Pt$_{2}$Ge [P6$_{3}$/mmc, No. 194] | r2SCAN meta-GGA | mean atomic volume 15.7 Å³ per atom